Simulation summary

YInSe₃ [P3m1] by rev-vdW-DF2 -> volume per atom 28.8 Å³ per atom
RhCo₃Zn₄ [P4/mmm] by PBEsol+SOC -> magnetization M 0.28 μB per atom